Calculated properties

We ran PBE0-D3(BJ) on r2SCAN+rVV10 geometries on the reaction Si-CH3 + HBr → Si-Br + CH4 of one molecule with one Si-CH3 bond in amorphous carbon-doped silicon oxide (SiCOH) with a methyl/Si molar ratio of two thirds (represented by Si$_{27}$C$_{18}$O$_{45}$H$_{54}$) (at one 1.85 Å bond picked for a low product, with the attacked Si bonded to 3 O and 1 C, and the leaving C to 3 H and 1 Si at angles of 111°, 111° and 111° to the bond) (remark: the glass is a bond-switching model) and found that its calculated E$_{g}$(Γ) before the molecule arrives is 7.97 eV, its calculated zone-centre energy gap of the cell before the neighbouring molecule reacts is 7.53 eV, its calculated zone-center band gap of the transition-state supercell is 4.81 eV and its calculated zone-centre energy gap of the cell at the product geometry is 7.79 eV.

When the reaction Si-CH3 + HCl → Si-Cl + CH4 of one molecule with one Si-CH3 bond in amorphous hydrogenated silicon carbonitride (a-SiCN:H) containing 39 at.% hydrogen (Si$_{36}$N$_{22}$C$_{28}$H$_{54}$ model) (at one 1.87 Å bond picked for a low transition state, with the attacked Si bonded to 1 N and 3 C, and the leaving C to 3 H and 1 Si at angles of 111°, 111° and 112° to the bond) is calculated with PBE0-D3(BJ) on r2SCAN+rVV10 geometries (remark: the glass is a bond-switching model; the highest of 2 saddles; a higher saddle may lie on the way), the calculated zone-center band gap of the transition-state supercell is 5.38 eV.

When the reaction Si-H + HF → Si-F + H2 of one molecule with one Si-H bond in hydrogenated amorphous Si network (H$_{12}$Si$_{108}$) in which 10% of the atoms are H (at one 1.49 Å bond picked as typical, with the attacked Si bonded to 2 H and 2 Si, and the leaving H to 1 Si) is calculated with PBE0-D3(BJ) on r2SCAN+rVV10 geometries (remark: a learned potential made the glass), the calculated E$_{g}$(Γ) before the molecule arrives is 2.44 eV, the calculated zone-centre energy gap of the cell before the neighbouring molecule reacts is 2.42 eV, the calculated zone-center band gap of the transition-state supercell is 2.42 eV and the calculated zone-centre energy gap of the cell at the product geometry is 2.43 eV.

We ran PBE0-D3(BJ) on r2SCAN+rVV10 geometries on the reaction Si-N + HF → Si-F + H-N of one molecule with one Si-N bond in non-crystalline Hf$_{2}$Si$_{2}$O$_{5}$N$_{2}$ (at one 1.68 Å bond picked as typical, with the attacked Si bonded to 3 O and 1 N, and the leaving N to 2 Si and 1 Hf at angles of 117° and 121° to the bond) (remark: a learned potential made the glass) and found that its calculated E$_{g}$(Γ) before the molecule arrives is 4.96 eV.

When the reaction Al-N + HCl → Al-Cl + H-N of one molecule with one Al-N bond in amorphous AlN (at one 1.92 Å bond picked as typical, with the attacked Al bonded to 4 N, and the leaving N to 4 Al at angles of 102°, 106° and 124° to the bond) is calculated with PBE0-D3(BJ) on r2SCAN+rVV10 geometries (remark: a learned potential made the glass; the molecule falls apart with no barrier), the calculated zone-centre energy gap of the cell at the product geometry is 4.61 eV.

When the reaction Si-CH3 + HCl → Si-Cl + CH4 of one molecule with one Si-CH3 bond in organosilicate glass (SiCOH) with one methyl group to each Si (modelled as Si22C22O33H66) (at one 1.85 Å bond picked for a low transition state, with the attacked Si bonded to 2 O and 2 C, and the leaving C to 3 H and 1 Si at angles of 111°, 111° and 113° to the bond) is calculated with PBE0-D3(BJ) on r2SCAN+rVV10 geometries (remark: the glass is a bond-switching model), the calculated E$_{g}$(Γ) before the molecule arrives is 7.66 eV, the calculated zone-centre energy gap of the cell before the neighbouring molecule reacts is 7.73 eV, the calculated zone-center band gap of the transition-state supercell is 6.67 eV and the calculated zone-centre energy gap of the cell at the product geometry is 7.72 eV.

We ran PBE0-D3(BJ) on r2SCAN+rVV10 geometries on the reaction Ti-O + H2O → Ti-OH + H-O of one molecule with one Ti-O bond in amorphous TiSi2O6 (at one 2.18 Å bond picked for a low transition state and for a low product, with the attacked Ti bonded to 6 O, and the leaving O to 3 Ti at angles of 92° and 98° to the bond) (remark: a learned potential made the glass) and found that its calculated E$_{g}$(Γ) before the molecule arrives is 5.79 eV, its calculated zone-centre energy gap of the cell before the neighbouring molecule reacts is 5.60 eV, its calculated zone-center band gap of the transition-state supercell is 5.97 eV and its calculated zone-centre energy gap of the cell at the product geometry is 5.89 eV.

When the reaction Si-Si + HCl → Si-Cl + H-Si of one molecule with one Si-Si bond in amorphous SiC:H with a hydrogen content of 42 at.% (simulation cell Si$_{40}$C$_{44}$H$_{60}$) (at one 2.49 Å bond picked for a low product, with the attacked Si bonded to 1 H, 2 C and 1 Si, and the leaving Si to 3 C and 1 Si at angles of 98°, 107° and 135° to the bond) is calculated with PBE0-D3(BJ) on r2SCAN+rVV10 geometries (remark: the glass is a bond-switching model; the highest of 3 saddles), the calculated zone-center band gap of the transition-state supercell is 2.84 eV.

When the reaction Si-N + HCl → Si-Cl + H-N of one molecule with one Si-N bond in non-crystalline Si$_{3}$N$_{4}$ (at one 1.8 Å bond picked as typical, with the attacked Si bonded to 4 N, and the leaving N to 3 Si at angles of 100° and 135° to the bond) is calculated with PBE0-D3(BJ) on r2SCAN+rVV10 geometries (remark: a learned potential made the glass), the calculated E$_{g}$(Γ) before the molecule arrives is 5.17 eV.

When the reaction Si-O + H2O → Si-OH + H-O of one molecule with one Si-O bond in amorphous SiOCN (hydrogen content 11 at.%, cell composition Si$_{40}$O$_{40}$N$_{18}$C$_{10}$H$_{14}$) (at one 1.62 Å bond picked as typical, with the attacked Si bonded to 3 O and 1 N, and the leaving O to 2 Si at an angle of 120° to the bond) is calculated with PBE0-D3(BJ) on r2SCAN+rVV10 geometries (remark: the glass is a bond-switching model), the calculated E$_{g}$(Γ) before the molecule arrives is 6.67 eV and the calculated zone-centre energy gap of the cell before the neighbouring molecule reacts is 6.71 eV.

We ran PBE0-D3(BJ) on r2SCAN+rVV10 geometries on the reaction Hf-O + HBr → Hf-Br + H-O of one molecule with one Hf-O bond in amorphous HfO2 (at one 2.08 Å bond picked for a low product, with the attacked Hf bonded to 6 O, and the leaving O to 3 Hf at angles of 111° and 139° to the bond) (remark: a learned potential made the glass; the molecule falls apart with no barrier) and found that its calculated zone-centre energy gap of the cell at the product geometry is 6.25 eV.

We ran PBE0-D3(BJ) on r2SCAN+rVV10 geometries on the reaction Si-O + NH3 → Si-NH2 + H-O of one molecule with one Si-O bond in non-crystalline MgSiO$_{3}$ (at one 1.65 Å bond picked for a low transition state, with the attacked Si bonded to 4 O, and the leaving O to 1 Si and 2 Mg at angles of 93° and 113° to the bond) (remark: a learned potential made the glass) and found that its calculated E$_{g}$(Γ) before the molecule arrives is 6.43 eV, its calculated zone-centre energy gap of the cell before the neighbouring molecule reacts is 6.68 eV and its calculated zone-centre energy gap of the cell at the product geometry is 6.41 eV.

When the reaction Si-N + H2 → Si-H + H-N of one molecule with one Si-N bond in hydrogenated amorphous silicon nitride (SiN:H) with 20% H (modelled as Si44N62H26) (at one 1.71 Å bond picked as typical, with the attacked Si bonded to 4 N, and the leaving N to 3 Si at angles of 117° and 126° to the bond) is calculated with PBE0-D3(BJ) on r2SCAN+rVV10 geometries (remark: the glass is a bond-switching model; the attacked bond doesn't fully break), the calculated zone-center band gap of the transition-state supercell is 5.55 eV and the calculated zone-centre energy gap of the cell at the product geometry is 5.64 eV.

We ran PBE0-D3(BJ) on r2SCAN+rVV10 geometries on the reaction B-N + NH3 → B-NH2 + H-N of one molecule with one B-N bond in amorphous sp²-BN (at one 1.46 Å bond picked as typical, with the attacked B bonded to 3 N, and the leaving N to 3 B at angles of 106° and 128° to the bond) (remark: the glass is a bond-switching model) and found that its calculated E$_{g}$(Γ) before the molecule arrives is 4.03 eV and its calculated zone-centre energy gap of the cell at the product geometry is 4.20 eV.

We ran PBE0-D3(BJ) on r2SCAN+rVV10 geometries on the reaction Al-O + HF → Al-F + H-O of one molecule with one Al-O bond in non-crystalline Al$_{2}$SiO$_{5}$ (at one 1.72 Å bond picked for a low transition state, with the attacked Al bonded to 4 O, and the leaving O to 1 Si and 1 Al at an angle of 121° to the bond) (remark: a learned potential made the glass) and found that its calculated E$_{g}$(Γ) before the molecule arrives is 6.47 eV and its calculated zone-centre energy gap of the cell before the neighbouring molecule reacts is 6.52 eV.

We ran PBE0-D3(BJ) on r2SCAN+rVV10 geometries on the reaction B-O + HCl → B-Cl + H-O of one molecule with one B-O bond in BPSG with an atomic ratio B:P:Si = 3:2:14 (modeled as Si$_{28}$B$_{6}$P$_{4}$O$_{75}$) (at one 1.37 Å bond picked for a low transition state, with the attacked B bonded to 3 O, and the leaving O to 1 B and 1 Si at an angle of 118° to the bond) (remark: the glass is a bond-switching model) and found that its calculated E$_{g}$(Γ) before the molecule arrives is 7.73 eV and its calculated zone-centre energy gap of the cell before the neighbouring molecule reacts is 7.55 eV.

We ran PBE0-D3(BJ) on r2SCAN+rVV10 geometries on the reaction Si-O + HCl → Si-Cl + H-O of one molecule with one Si-O bond in non-crystalline SiO$_{2}$ (at one 1.63 Å bond picked for a low transition state, with the attacked Si bonded to 4 O, and the leaving O to 2 Si at an angle of 122° to the bond) (remark: a learned potential made the glass) and found that its calculated E$_{g}$(Γ) before the molecule arrives is 8.25 eV, its calculated zone-centre energy gap of the cell before the neighbouring molecule reacts is 7.98 eV and its calculated zone-centre energy gap of the cell at the product geometry is 8.07 eV.

When the reaction Zr-O + H2O → Zr-OH + H-O of one molecule with one Zr-O bond in non-crystalline ZrSiO$_{4}$ (at one 1.99 Å bond picked as typical, with the attacked Zr bonded to 8 O, and the leaving O to 1 Si and 1 Zr at an angle of 160° to the bond) is calculated with r2SCAN+rVV10 (remark: a learned potential made the glass), the calculated E$_{g}$(Γ) before the molecule arrives is 4.34 eV and the calculated zone-centre energy gap of the cell before the neighbouring molecule reacts is 4.36 eV.

We ran PBE0-D3(BJ) on r2SCAN+rVV10 geometries on the reaction P-O + H2 → P-H + H-O of one molecule with one P-O bond in P2O5-SiO2 glass with an atomic ratio Si:P of 8:1 (model composition Si$_{32}$P$_{4}$O$_{74}$) (at one 1.58 Å bond picked for a low product, with the attacked P bonded to 4 O, and the leaving O to 1 P and 1 Si at an angle of 147° to the bond) (remark: the glass is a bond-switching model) and found that its calculated E$_{g}$(Γ) before the molecule arrives is 7.85 eV, its calculated zone-centre energy gap of the cell before the neighbouring molecule reacts is 7.89 eV and its calculated zone-centre energy gap of the cell at the product geometry is 7.81 eV.

We ran PBE0-D3(BJ) on r2SCAN+rVV10 geometries on the reaction In-O + H2O → In-OH + H-O of one molecule with one In-O bond in non-crystalline In$_{2}$O$_{3}$ (at one 2.07 Å bond picked for a low transition state and for a low product, with the attacked In bonded to 5 O, and the leaving O to 3 In at angles of 90° and 143° to the bond) (remark: a learned potential made the glass) and found that its calculated E$_{g}$(Γ) before the molecule arrives is 2.79 eV and its calculated zone-centre energy gap of the cell before the neighbouring molecule reacts is 2.79 eV.

We ran PBE0-D3(BJ) on r2SCAN+rVV10 geometries on the reaction Si-O + H2 → Si-H + H-O of one molecule with one Si-O bond in OH-containing amorphous SiO$_{2}$ (OH/Si molar ratio 1/6, cell composition Si$_{36}$O$_{75}$H$_{6}$) (at one 1.61 Å bond picked as typical, with the attacked Si bonded to 4 O, and the leaving O to 2 Si at an angle of 157° to the bond) (remark: the glass is a bond-switching model) and found that its calculated E$_{g}$(Γ) before the molecule arrives is 8.32 eV, its calculated zone-centre energy gap of the cell before the neighbouring molecule reacts is 8.23 eV, its calculated zone-center band gap of the transition-state supercell is 7.43 eV and its calculated zone-centre energy gap of the cell at the product geometry is 8.19 eV.

We ran PBE0-D3(BJ) on r2SCAN+rVV10 geometries on the reaction Si-O + H2O → Si-OH + H-O of one molecule with one Si-O bond in non-crystalline CaMgSi$_{2}$O$_{6}$ (at one 1.59 Å bond picked as typical, with the attacked Si bonded to 4 O, and the leaving O to 1 Si and 2 Ca at angles of 129° and 130° to the bond) (remark: a learned potential made the glass) and found that its calculated E$_{g}$(Γ) before the molecule arrives is 6.69 eV and its calculated zone-centre energy gap of the cell before the neighbouring molecule reacts is 6.64 eV.

When the reaction Ti-O + H2O → Ti-OH + H-O of one molecule with one Ti-O bond in non-crystalline SrTiO$_{3}$ (at one 1.87 Å bond picked as typical, with the attacked Ti bonded to 4 O, and the leaving O to 2 Ti and 2 Sr at angles of 89°, 91° and 136° to the bond) is calculated with PBE0-D3(BJ) on r2SCAN+rVV10 geometries (remark: a learned potential made the glass; leaves out any barrier to the bond's final parting; a higher saddle may lie on the way), the calculated zone-center band gap of the transition-state supercell is 5.25 eV.

We ran r2SCAN+rVV10 on the reaction In-O + H2O → In-OH + H-O of one molecule with one In-O bond in non-crystalline InGaZnO$_{4}$ (at one 2.19 Å bond picked as typical, with the attacked In bonded to 6 O, and the leaving O to 4 In at angles of 108°, 112° and 139° to the bond) (remark: a learned potential made the glass; the attacked bond doesn't fully break) and found that its calculated zone-center band gap of the transition-state supercell is 1.52 eV and its calculated zone-centre energy gap of the cell at the product geometry is 1.53 eV.

We ran PBE0-D3(BJ) on r2SCAN+rVV10 geometries on the reaction Si-C + H2 → Si-H + H-C of one molecule with one Si-C bond in non-crystalline silicon oxycarbide containing 9 atom % C but no H (simulation cell Si$_{42}$C$_{10}$O$_{64}$) (at one 1.89 Å bond picked as typical, with the attacked Si bonded to 3 O and 1 C, and the leaving C to 4 Si at angles of 107°, 114° and 117° to the bond) (remark: the glass is a bond-switching model) and found that its calculated E$_{g}$(Γ) before the molecule arrives is 7.16 eV, its calculated zone-centre energy gap of the cell before the neighbouring molecule reacts is 7.19 eV, its calculated zone-center band gap of the transition-state supercell is 6.34 eV and its calculated zone-centre energy gap of the cell at the product geometry is 7.30 eV.

When the reaction Zr-O + HCl → Zr-Cl + H-O of one molecule with one Zr-O bond in non-crystalline ZrO$_{2}$ (at one 1.94 Å bond picked for a low transition state and for a low product, with the attacked Zr bonded to 6 O, and the leaving O to 2 Zr at an angle of 150° to the bond) is calculated with PBE0-D3(BJ) on r2SCAN+rVV10 geometries (remark: a learned potential made the glass; the molecule falls apart with no barrier), the calculated zone-centre energy gap of the cell at the product geometry is 5.95 eV.

When the reaction Si-O + HCl → Si-Cl + H-O of one molecule with one Si-O bond in organosilicate glass (SiCOH) with CH2 as a quarter of its bridges (modelled as Si32C16O48H32) (at one 1.63 Å bond picked for a low transition state, with the attacked Si bonded to 2 O and 2 C, and the leaving O to 2 Si at an angle of 134° to the bond) is calculated with PBE0-D3(BJ) on r2SCAN+rVV10 geometries (remark: the glass is a bond-switching model), the calculated E$_{g}$(Γ) before the molecule arrives is 7.13 eV and the calculated zone-centre energy gap of the cell before the neighbouring molecule reacts is 7.21 eV.

When the reaction Zn-O + H2O → Zn-OH + H-O of one molecule with one Zn-O bond in non-crystalline Zn$_{2}$SiO$_{4}$ (at one 1.9 Å bond picked as typical, with the attacked Zn bonded to 4 O, and the leaving O to 1 Si and 2 Zn at angles of 113° and 119° to the bond) is calculated with PBE0-D3(BJ) on r2SCAN+rVV10 geometries (remark: a learned potential made the glass; the attacked bond doesn't fully break), the calculated zone-centre energy gap of the cell at the product geometry is 4.48 eV.

When the reaction B-C + HF → B-F + H-C of one molecule with one B-C bond in amorphous SiBCN (hydrogen content 8 at.%, cell composition Si$_{28}$B$_{24}$N$_{54}$C$_{8}$H$_{10}$) (at one 1.57 Å bond picked as typical, with the attacked B bonded to 2 N and 1 C, and the leaving C to 2 B and 2 Si at angles of 108°, 113° and 114° to the bond) is calculated with r2SCAN+rVV10 (remark: the glass is a bond-switching model; this glass's gap and easiest reactions may be those of defects), the calculated E$_{g}$(Γ) before the molecule arrives is 2.25 eV.

When the reaction Si-O + HF → Si-F + H-O of one molecule with one Si-O bond in amorphous Si2N2O (at one 1.64 Å bond picked as typical, with the attacked Si bonded to 1 O and 3 N, and the leaving O to 2 Si at an angle of 114° to the bond) is calculated with PBE0-D3(BJ) on r2SCAN+rVV10 geometries (remark: a learned potential made the glass; the attacked bond doesn't fully break), the calculated zone-center band gap of the transition-state supercell is 4.98 eV and the calculated zone-centre energy gap of the cell at the product geometry is 5.03 eV.

We ran r2SCAN+rVV10 on the reaction B-O + H2O → B-OH + H-O of one molecule with one B-O bond in BSG oxide with a 4:15 B-to-Si atomic ratio (simulation cell Si$_{30}$B$_{8}$O$_{72}$) (at one 1.37 Å bond picked for a low product, with the attacked B bonded to 3 O, and the leaving O to 2 B at an angle of 130° to the bond) (remark: the glass is a bond-switching model) and found that its calculated E$_{g}$(Γ) before the molecule arrives is 6.21 eV, its calculated zone-centre energy gap of the cell before the neighbouring molecule reacts is 5.61 eV, its calculated zone-center band gap of the transition-state supercell is 6.04 eV and its calculated zone-centre energy gap of the cell at the product geometry is 6.32 eV.

We ran PBE0-D3(BJ) on r2SCAN+rVV10 geometries on the reaction Si-N + NH3 → Si-NH2 + H-N of one molecule with one Si-N bond in amorphous hydrogenated silicon carbonitride (a-SiCN:H) containing 21 at.% hydrogen (Si$_{46}$N$_{32}$C$_{26}$H$_{28}$ model) (at one 1.73 Å bond picked as typical, with the attacked Si bonded to 1 H, 2 N and 1 C, and the leaving N to 3 Si at angles of 123° and 126° to the bond) (remark: the glass is a bond-switching model; this glass's gap and easiest reactions may be those of defects) and found that its calculated E$_{g}$(Γ) before the molecule arrives is 3.19 eV and its calculated zone-centre energy gap of the cell before the neighbouring molecule reacts is 2.98 eV.